At the RPBE level, CoCu (P-6m2) (+2% uniaxial strain along [11-20], other dimensions held) shows a density of states within about 0.2 eV of the Fermi energy of 0.938 states/eV per atom, an avg. Fermi velocity vF of 3.356 10⁵ m/s, a spin polarization near the Fermi level of -65.23 %, a maximum spin magnetic moment on a single atom of 1.701 μB, an energy difference ΔE with respect to the unstrained lattice of 3.225 meV per atom and a uniaxial stress (tension positive) of 4.317 GPa. At the DFT-PBEsol level, Sr2MgWO6 (I4/m) (remark: doubtful) shows a harmonic mean of the directional hole effective masses of 1.951 m₀. At the DFT-PBE level, Si2CGe (Pmn21, No. 31) (-0.75% (001) biaxial strain) (remark: doubtful) shows an energy difference ΔE with respect to the unstrained lattice of 1.237 meV per atom. At the DFT-PBE level, ordered Ge0.2Sn0.8S (I4/mmm, No. 139) shows a formation enthalpy of -0.37 eV atom⁻¹. According to DFT-PBEsol, ScRh6C2Se2 (Pm, No. 6) has a lattice parameter a of 7.132 Å, a lattice parameter b of 3.199 Å, a lattice constant c of 7.176 Å, a ρ of 9.117 g/cm3, an average distance from each atom to its closest neighbor of 2.126 Å and a lattice parameter β (conventional cell) of 110.1 °. At the DFT-r2SCAN level, HfTiVN3 (P3m1, No. 156) (remark: doubtful: it includes the strain energy of another functional's geometry) shows a formation enthalpy of -1.69 eV atom⁻¹. According to DFT-PBE, Y2SeTe2 (P-6m2, No. 187) has a harmonic mean of the directional hole effective masses of 0.222 m₀, a Hill-averaged shear modulus GH of 13.49 GPa, a Young's modulus (Voigt–Reuss–Hill average) of 36.75 GPa, a single-crystal elastic constant C11 of 68.31 GPa and a single-crystal elastic constant C12 of 54.34 GPa. At the RPBE level, ordered K0.5Na0.5Cl (R-3m, No. 166) shows a volume per atom of 29.9 Å³ per atom. According to AM05, W4BS (I-4m2, No. 119) has a volume per atom of 14.0 Å³ per atom. At the rVV10 level, PdNi7Ge4Si4 (Pm) (+0.75% biaxial strain in the (001) plane) shows a density of states within about 0.4 eV of the Fermi energy of 0.326 states/eV per atom. According to DFT-PBE, Y3InN4 (C2/c) has a calculated band gap of 1.24 eV. At the DFT-PBEsol level, IrCoNi2Si4 (Pm, No. 6) (+1.5% (001) biaxial strain) shows a lattice parameter a of 5.275 Å, a lattice parameter b of 3.312 Å, a lattice constant c of 5.773 Å, a ρ of 7.917 g/cm3, an average distance from each atom to its closest neighbor of 2.304 Å and a shortest bond length from Si to its first coordination sphere of 2.270 Å. At the LAK level, K2Ge2Br3I3 (Cm, No. 8) shows a harmonic mean of the directional hole effective masses of 0.056 m₀. At the DFT-r2SCAN level, ordered Sc0.75Ga0.25N (C2/m, No. 12) shows a volume per atom of 11.0 Å³ per atom. According to DFT-PBEsol, CoZrN2Cl (F222) (+2.4% biaxial strain in the (001) plane) has a calculated band gap of 0.00 eV. According to PBE+D3(BJ), Zn2SO4 (P2/c, No. 13) has a lowest Γ-point phonon frequency excluding acoustic modes (imaginary reported as negative) of 58.49 cm⁻¹.